{"formula": "Li₂PO₂N", "sg": "Cmc2₁, no. 36", "xc": "DD-r2SCANH", "calculated bandgap energy [eV]": 9.54}
{"formula": "Sr₂NI", "sg": "R3̄m, no. 166", "xc": "r2SCAN+rVV10", "calculated bandgap energy [eV]": 2.20}